In the lab, Sb2Te3 (rhombohedral, R-3m) shows a band gap of 0.3 eV. At the G0W0 for the filled bands (from r²SCAN, with r²SCAN's spin-orbit coupling) level, Sb2Te3 in #62 shows a calculated fundamental band gap from G₀W₀ of 0.50 eV, a width of the uppermost valence-band manifold from G0W0 of 5.22 eV and a calculated E_g − W(upper VB) in G0W0 of -4.71 eV.